First-principles data

monoclinic Ca3PbAg4Bi4 in Cm / MACE-MPA-0 (machine-learned potential) / transverse speed of sound in a polycrystal: 1.291 km/s / elastic Debye temperature: 142.9 K
monoclinic LaY3Ni4O10 in Pm / PBEsol / transverse speed of sound in a polycrystal: 3.217 km/s / elastic Debye temperature: 474.0 K
hexagonal Ti2CuAl3 in P63/mmc / PBEsol / transverse speed of sound in a polycrystal: 4.587 km/s / elastic Debye temperature: 613.3 K
Rh2ZnPdBi8 in I4/mmm / PET-OMat-S (machine-learned potential) / transverse speed of sound in a polycrystal: 1.330 km/s / elastic Debye temperature: 149.2 K
Ca4Zn2N2BiSb in I4/mmm / PBEsol / transverse speed of sound in a polycrystal: 2.932 km/s / elastic Debye temperature: 356.7 K
tetragonal Ta8Nb2MoW in I4/mmm / PET-MAD-S 1.6 (machine-learned potential) / transverse speed of sound in a polycrystal: 1.794 km/s / elastic Debye temperature: 230.3 K
FeOsIn6 in Pmn21 / PET-OMat-S (machine-learned potential) / transverse speed of sound in a polycrystal: 2.280 km/s / elastic Debye temperature: 267.5 K
monoclinic Fr2NaLi3P2 in Pm / PBEsol / transverse speed of sound in a polycrystal: 1.502 km/s / elastic Debye temperature: 166.6 K
monoclinic Cs4CrSe3S in Cm / PET-OMat-S (machine-learned potential) / transverse speed of sound in a polycrystal: 1.189 km/s / elastic Debye temperature: 114.5 K
Y6Ga6SeS2 in C2/m / PET-MAD-S 1.6 (machine-learned potential) / transverse speed of sound in a polycrystal: 2.951 km/s / elastic Debye temperature: 349.8 K
rhombohedral LaY3Ni14 in R3m / MACE-MPA-0 (machine-learned potential) / transverse speed of sound in a polycrystal: 2.639 km/s / elastic Debye temperature: 360.7 K
monoclinic MoW2Mn6Si3 in C2/m / HSEsol / transverse speed of sound in a polycrystal: 4.234 km/s / elastic Debye temperature: 619.2 K
monoclinic ZnInGaSnN4 in Pm / GAM / transverse speed of sound in a polycrystal: 3.333 km/s / elastic Debye temperature: 453.1 K
orthorhombic BaCaCdPAs in Cmc21 / PBEsol / transverse speed of sound in a polycrystal: 2.429 km/s / elastic Debye temperature: 268.5 K
monoclinic Mg2CdSc6In3 in C2/m / PBEsol / transverse speed of sound in a polycrystal: 2.725 km/s / elastic Debye temperature: 323.8 K
monoclinic Cs2U2O6BrCl in Pm / MACE-MPA-0 (machine-learned potential) / transverse speed of sound in a polycrystal: 1.337 km/s / elastic Debye temperature: 152.5 K
Hf6AlInP2 in Amm2 / MACE-MPA-0 (machine-learned potential) / transverse speed of sound in a polycrystal: 2.003 km/s / elastic Debye temperature: 245.8 K
rhombohedral Sn4S7O in R3m / PBEsol / transverse speed of sound in a polycrystal: 2.579 km/s / elastic Debye temperature: 303.8 K
monoclinic Ta3Nb3Ga2N2 in Cm / PET-OMat-S (machine-learned potential) / transverse speed of sound in a polycrystal: 2.639 km/s / elastic Debye temperature: 359.0 K
K2PtIBr3 in Amm2 / PBEsol / transverse speed of sound in a polycrystal: 1.208 km/s / elastic Debye temperature: 122.5 K
monoclinic Ti3NiAg2Al15 in Cm / EAM (force field) (remark: doubtful: it relaxed to a cell whose proportions differ from the given one's by over 8%) / transverse speed of sound in a polycrystal: 2.633 km/s / elastic Debye temperature: 344.9 K
tetragonal Ba3EuTi4O10 in I4/mmm / MACE-MPA-0 (machine-learned potential) / transverse speed of sound in a polycrystal: 3.188 km/s / elastic Debye temperature: 431.4 K
monoclinic Be2Cu4SnGeS8 in C2 / PET-MAD-S 1.6 (machine-learned potential) / transverse speed of sound in a polycrystal: 2.933 km/s / elastic Debye temperature: 373.8 K
orthorhombic Mg3Te2Se in Immm / HSE12 / transverse speed of sound in a polycrystal: 2.800 km/s / elastic Debye temperature: 319.5 K
monoclinic Zr4IrPtNi2Ge8 in Cm / MACE-MPA-0 (machine-learned potential) / transverse speed of sound in a polycrystal: 2.094 km/s / elastic Debye temperature: 267.8 K
BaPb3Ti2Nb2O12 in I4mm / MACE-MPA-0 (machine-learned potential) / transverse speed of sound in a polycrystal: 2.639 km/s / elastic Debye temperature: 365.2 K
Zr5GaCdIn in Ima2 / PET-OMat-S (machine-learned potential) / transverse speed of sound in a polycrystal: 1.856 km/s / elastic Debye temperature: 223.4 K
monoclinic Mg2Zn4Se4TeS in Cm / MACE-MPA-0 (machine-learned potential) / transverse speed of sound in a polycrystal: 2.218 km/s / elastic Debye temperature: 252.1 K
orthorhombic Co3PtCu5 in Fmm2 / MACE-MPA-0 (machine-learned potential) / transverse speed of sound in a polycrystal: 2.469 km/s / elastic Debye temperature: 358.6 K
tetragonal Mn4CuAl5 in P4/mmm / PBEsol / transverse speed of sound in a polycrystal: 3.898 km/s / elastic Debye temperature: 552.3 K
monoclinic Cu5AgSn2Sb2 in Pm / PET-OMat-S (machine-learned potential) / transverse speed of sound in a polycrystal: 1.392 km/s / elastic Debye temperature: 178.6 K
monoclinic La2YScO6 in P21/c / PBEsol / transverse speed of sound in a polycrystal: 3.428 km/s / elastic Debye temperature: 472.9 K